Calculated properties

Task: estimate the PBE result for Ag6SiMoO8 in R3.
Answer: electron effective mass m* 0.59 m_0

Q: What does LDA give for Ge2HfZrO6 in I4mm (at 6 GPa)?
A: The electron effective mass m* is 0.50 m_0.

Q: What does GLLB-SC give for cadmium mercury zinc sulfide (CdHgZn6S8) in P3m1?
A: The electron effective mass m* is 0.24 m_0.

Q: What does LDA give for magnesium cadmium zinc sulfide (MgCd2ZnS4) in P3m1?
A: The electron effective mass m* is 0.15 m_0.

Q: What does LDA give for ScGa2PO7 in Cm?
A: The electron effective mass m* is 0.46 m_0.

Task: estimate the PBE result for calcium mercury tin selenide (CaHgSnSe3) in P-6 (remark: doubtful).
Answer: electron effective mass m* 1.18 m_0

Q: What does PBE give for GeSi3O8 in P3 (-2% biaxial strain in the (11-20) plane)?
A: The electron effective mass m* is 0.62 m_0.

Q: What does LDA give for scandium indium gallium oxide (Sc2InGaO6) in R3?
A: The electron effective mass m* is 0.43 m_0.

Task: estimate the GLLB-SC result for tungsten disulfide (WS2) in P6_3/mmc.
Answer: electron effective mass m* 0.52 m_0

Q: What does PBE give for lead calcium zirconium oxide (PbCaZr2O6) in P4/mmm (remark: doubtful)?
A: The electron effective mass m* is 0.71 m_0.

Task: estimate the r2SCAN result for barium strontium hafnium oxide (BaSrHf2O6) in P4/mmm.
Answer: electron effective mass m* 0.48 m_0

Q: What does rev-vdW-DF2 give for GeSc4Te7 in P-3m1?
A: The electron effective mass m* is 0.59 m_0.

Task: estimate the PBEsol result for indium gallium aluminum sulfide (In2GaAlS6) in P-6m2 (at 2 GPa).
Answer: electron effective mass m* 0.11 m_0

Task: estimate the r2SCAN result for indium aluminum phosphide (In7AlP8) in P-42m.
Answer: electron effective mass m* 0.10 m_0

Task: estimate the PBE+D3(BJ) result for Mo2SSe3 in P3m1.
Answer: electron effective mass m* 0.55 m_0

Q: What does PBEsol give for zinc metasilicate (ZnSiO3) in R32?
A: The electron effective mass m* is 0.32 m_0.

Task: estimate the PBE result for gallium aluminum phosphide (GaAl4P5) in Imm2 (+1% uniaxial strain along [010], other dimensions held) (remark: doubtful).
Answer: electron effective mass m* 0.35 m_0

Task: estimate the GLLB-SC result for Ruddlesden-Popper Sr2ZrO4 in I4/mmm (-0.8% uniaxial strain along [001]) (remark: doubtful).
Answer: electron effective mass m* 0.62 m_0

Q: What does PBEsol give for K4AgAuSbAs in Cm?
A: The electron effective mass m* is 0.31 m_0.

Q: What does PBE give for HfZrO4 in Pc (at 10 GPa) (remark: doubtful)?
A: The electron effective mass m* is 1.77 m_0.

Task: estimate the r²SCAN+rVV10 result for tungsten molybdenum sulfide (WMoS4) in P-6m2 (remark: doubtful).
Answer: electron effective mass m* 0.66 m_0

Q: What does TASK give for Cd6S5Se in P3m1?
A: The electron effective mass m* is 0.20 m_0.

Task: estimate the PBE result for BaSrHfTiO6 in Cm (-1% uniaxial strain along [001]).
Answer: electron effective mass m* 0.68 m_0

Task: estimate the PBEsol result for barium gallium tantalum oxide (Ba4GaTaO8) in C2/m (remark: doubtful).
Answer: electron effective mass m* 1.37 m_0